{"formula": "Ir(211) with adsorbed CH3CHCHCH2", "xc": "rev-vdW-DF2", "shortest bond from adsorbate C to surface Ir [Å]": 2.10, "longest C-C bond length within the adsorbate [Å]": 1.51}